Bi24Sb7Te48Ti (Cm) / r²SCANh / r2SCANh band gap 1.02 eV